Y8AgGe3Te4 (space group R-3m)
functional: r2SCAN+rVV10
D(EF) with spin-orbit interaction: 0.44 per eV per atom

CuHf2BaP4 (space group Cmcm, orthorhombic)
functional: r²SCAN
D(EF) with spin-orbit interaction: 0.31 per eV per atom

SnRhS3 (space group P2_1/m, monoclinic)
functional: r2SCAN+rVV10
D(EF) with spin-orbit interaction: 0.37 per eV per atom

Ca2Pt8Si (space group Amm2)
functional: r²SCAN
D(EF) with spin-orbit interaction: 0.46 per eV per atom
atomization energy per atom with SOC: 5.29 eV atom⁻¹

NpAs2 (space group P4/nmm)
functional: r²SCAN
D(EF) with spin-orbit interaction: 0.54 per eV per atom

GaSr2TeSe5 (space group Cmc2_1, orthorhombic)
functional: r2SCAN+rVV10
D(EF) with spin-orbit interaction: 0.07 per eV per atom

IrNi2 (space group I4/mmm, tetragonal)
functional: r²SCAN
D(EF) with spin-orbit interaction: 1.10 per eV per atom
atomization energy per atom with SOC: 5.12 eV atom⁻¹

BiLa2As3 (space group Imm2, orthorhombic)
functional: r2SCAN+rVV10
D(EF) with spin-orbit interaction: 0.005 per eV per atom

Pt3Pd2Co2 (space group C2/m, monoclinic)
functional: r²SCAN
D(EF) with spin-orbit interaction: 0.80 per eV per atom

dihafnium silicide (Hf2Si) (space group Pnma, orthorhombic)
functional: r²SCAN
D(EF) with spin-orbit interaction: 0.77 per eV per atom
atomization energy per atom with SOC: 6.09 eV atom⁻¹

Sr2Mn2CmO7 (space group I4/mmm, tetragonal)
functional: r2SCAN+U
D(EF) with spin-orbit interaction: 0.07 per eV per atom

Ta3TiCa3N8 (space group R-3m, rhombohedral)
functional: r²SCAN
D(EF) with spin-orbit interaction: 0.15 per eV per atom
atomization energy per atom with SOC: 6.24 eV atom⁻¹

AgAuZn (space group P-6m2)
functional: r²SCAN
D(EF) with spin-orbit interaction: 0.27 per eV per atom

Cu3Pt4Mn (space group I4/mmm, tetragonal)
functional: r²SCAN
D(EF) with spin-orbit interaction: 0.48 per eV per atom
atomization energy per atom with SOC: 4.75 eV atom⁻¹

AuY6Te2 (space group Pnma, orthorhombic)
functional: r2SCAN+rVV10
D(EF) with spin-orbit interaction: 0.64 per eV per atom

Sn6SbSe3S2 (space group C2/m, monoclinic)
functional: r2SCAN+rVV10
D(EF) with spin-orbit interaction: 0.28 per eV per atom